Computed values

1. L11 PtCu [R-3m]: PET-OMat-S (machine-learned potential) volume per atom 14 Å3/atom
2. PdV [Pm-3m]: HSE06 volume per atom 15 Å3/atom
3. Ni5Au [#65]: r2SCAN (remark: doubtful) volume per atom 12 Å3/atom
4. TiMnTe4 [P-3m1], at 1.5 GPa: rVV10 volume per atom 26 Å3/atom